Simulation summary

Q: What does r²SCAN+U give for Na5CrP2O8F2 (P-3)?
A: The Curie temperature is 2.1 K, the mean field temperature is 4.5 K, the Curie Weiss temperature is 4.5 K, the magnon bandwidth is 1.2 meV, the spin wave stiffness is 1.6 meV Å² and the exchange stiffness is 0.01 pJ/m.

Task: estimate the r2SCAN result for Sr2GdO4 (Pbam).
Answer: Curie temperature 117 K, mean field temperature 137 K, Curie Weiss temperature 137 K and magnon bandwidth 17 meV